monoclinic Al2TeSeS3 (space group Cm) was studied in HSE06+D3(BJ) (remark: doubtful: the cell and its end members may not have kept one structure), where its mixing enthalpy with respect to C2/m Al2Te2S3 and C2/m Al2Se2S3 equals -4.799 meV/atom.